Computed values

| Compound | Symmetry | System | Theory | p-type Fermi surface complexity factor Nv*K* at 10²⁰ cm⁻³ and 600 K | Maximum p-type power factor at 600 K (τ = 10 fs) [μW/(cm K²)] | Best-axis power factor S²σ at optimal hole doping at 600 K for a relaxation time of 10 fs [μW/(cm K²)] | Peak σS² along the most favourable axis relative to σS² along the least favourable axis at equal p-type doping (600 K) |
|---|---|---|---|---|---|---|---|
| As2Cs2Ni | Cmcm | temperature: 600, doping: 20 | DFT (r2SCAN) | 0.5 | 10.8 | 31.8 | 189.8 |